Computed values

Compound & Space group & Case & Method & Remark & Result \\
\hline
AgGaSe2 (silver gallium diselenide) & P-4m2, #115 & - & rev-vdW-DF2 & - & softest optical mode frequency at q = 0 (negative if unstable) -40.41 cm-1 \\
Ba4SbP & P4/mmm, #123 & - & MACE-MPA-0 (machine-learned potential) & - & softest optical mode frequency at q = 0 (negative if unstable) 43.69 cm-1 \\
ScZrRuPt & F-43m, #216 & -1% biaxial strain in the (001) plane & SOGGA & - & softest optical mode frequency at q = 0 (negative if unstable) 113.1 cm-1 \\
Bi2O2Se (bismuth oxyselenide) & I4/mmm, #139 & +3% biaxial strain in the (110) plane & DFT (PBEsol) & - & softest optical mode frequency at q = 0 (negative if unstable) -26.75 cm-1 \\
BeHgZn2S4 & R3m, #160 & - & PET-OMAD-S+D3(BJ) (machine-learned potential) & - & softest optical mode frequency at q = 0 (negative if unstable) 26.81 cm-1 \\
rhombohedral lanthanum gallium oxide & R-3c, #167 & +2.4% biaxial strain in the (0001) plane & DFT (PBEsol) & - & softest optical mode frequency at q = 0 (negative if unstable) 58.98 cm-1; one-third of the trace of the high-frequency dielectric tensor 5.174; long-wavelength index of refraction (isotropic average) 2.275; signed birefringence (n_ε − n_ω) -0.076 \\
Ge5SiC2 & R3m, #160 & - & PET-OMat-S (machine-learned potential) & - & softest optical mode frequency at q = 0 (negative if unstable) 58.68 cm-1 \\
Hg4ZnS4Se & R3m & - & MACE-MPA-0 (machine-learned potential) & - & softest optical mode frequency at q = 0 (negative if unstable) 20.44 cm-1 \\
Li3SbSe4 & I-42m & on the lattice of Li3SbS4 & DFT (r2SCAN) & - & softest optical mode frequency at q = 0 (negative if unstable) 41.84 cm-1; one-third of the trace of the high-frequency dielectric tensor 5.614; long-wavelength index of refraction (isotropic average) 2.369 \\
Cs2PbCl6 & P-3m1 & - & DFT (r2SCAN) & - & softest optical mode frequency at q = 0 (negative if unstable) 42.73 cm-1 \\
Sc3Ga2Al2N7 & R-3m, #166 & - & DFT (r2SCAN) & - & softest optical mode frequency at q = 0 (negative if unstable) 83.72 cm-1 \\
SnCl3 & C2/m, #12 & at 8 GPa & rVV10 & doubtful: the cells may differ in a second way, such as a distortion that only some of them made, so their differences needn't come from the stated change & softest optical mode frequency at q = 0 (negative if unstable) -43.04 cm-1 \\